First-principles data

Compound	System	Theory	Remark	Result
bare Mo(110)	ordered monolayer of the thiol C6H5F9S (R-SH → RS* + ½ H2, R = 1H,1H,2H,2H-perfluorohexyl)	rev-vdW-DF2	not checked against measurements; a small difference, which magnifies errors	grafting energy per additional molecule between grafting densities of 2.38 and 2.86 nm⁻² (negative = favourable) -3.0 eV; grafting energy per additional molecule between grafting densities of 2.86 and 3.58 nm⁻² (negative = favourable) -2.5 eV
amorphous Al2O3 surface bearing 7.2 OH groups per nm²	inhibitor layer of (3-aminopropyl)triethoxysilane (bound by APTES + OH* → SiC9H22NO3* + H2O), 1.11 nm² periodic slab model	ωB97M-V//r2SCAN+rVV10	r2SCAN+rVV10 missed its lab check on layers' densities and losses; another form of the layer is likelier; one patch of a glass that a learned potential made; some protons have moved; the slab has a lower form	reaction energy per added molecule from 0 to 0.9 per nm² -0.89 eV; reaction energy per added molecule from 0.9 to 1.8 per nm² -0.53 eV
clean anatase TiO2(101) surface	ordered monolayer of the phosphonic acid C12H27O3P (R-PO(OH)2 → RPO3H* + H*, R = dodecyl, H* on a surface anion)	optB88-vdW on rev-vdW-DF2 geometries	not checked against measurements; a small difference, which magnifies errors	grafting energy per additional molecule between grafting densities of 2.58 and 3.45 nm⁻² (negative = favourable) -3.3 eV
bare W(110) surface	ordered monolayer of the carboxylic acid C13H10O2 (R-COOH → RCOO* + ½ H2, R = biphenyl-4-yl)	rev-vdW-DF2	not checked against measurements; a small difference, which magnifies errors; at one density or more, a carboxylate has bent over, and binds through its carbon too	grafting energy per additional molecule between grafting densities of 3.54 and 4.04 nm⁻² (negative = favourable) -3.0 eV
clean Cu(111) surface	inhibitor layer of 1,2-ethanedithiol (bound by ethanedithiol → C2H5S2* + ½ H2), 1.48 nm² periodic slab model	RPBE//r2SCAN+rVV10	r2SCAN+rVV10 missed its lab check on layers' densities and losses	reaction energy per added molecule from 4 to 4.7 per nm² -1.13 eV; reaction energy per added molecule from 4.7 to 5.4 per nm² 0.05 eV; reaction energy per added molecule from 5.4 to 6.1 per nm² -0.01 eV; reaction energy per added molecule from 6.1 to 6.7 per nm² 3.83 eV
bare monoclinic ZrO2(-111)	ordered monolayer of the carboxylic acid C5H10O2 (R-COOH → RCOO* + H*, R = butyl, H* on a surface anion)	optB88-vdW on rev-vdW-DF2 geometries	not checked against measurements; a small difference, which magnifies errors	grafting energy per additional molecule between grafting densities of 2.25 and 4.51 nm⁻² (negative = favourable) -1.7 eV
amorphous Si3N4 with surface densities of 4.3 NH2 and 4.3 NH per nm²	inhibitor layer of 1,2,4-triazole (bound by triazole + NH2* → C2H2N3* + NH3), 1.16 nm² periodic slab model	optB88-vdW//r2SCAN+rVV10	r2SCAN+rVV10 missed its lab check on layers' densities and losses; one patch of a glass that a learned potential made; the slab has a lower form; this layer may not form	reaction energy per added molecule from 0 to 0.9 per nm² -0.57 eV; reaction energy per added molecule from 0.9 to 1.7 per nm² -0.45 eV; reaction energy per added molecule from 1.7 to 2.6 per nm² -0.18 eV; reaction energy per added molecule from 2.6 to 3.4 per nm² -0.04 eV; reaction energy per added molecule from 3.4 to 4.3 per nm² 0.04 eV
(101) surface of α-cristobalite SiO2 with a single-silanol density of 4.9 nm⁻²	ordered monolayer of the silanetriol C12H28O3Si (O-H* + R-Si(OH)3 → O-Si(OH)2R* + H2O, R = dodecyl)	r2SCAN+rVV10 on rev-vdW-DF2 geometries	not checked against measurements; the silanes aren't cross-linked; a small difference, which magnifies errors	grafting energy per additional molecule between grafting densities of 2.45 and 4.90 nm⁻² (negative = favourable) -1.7 eV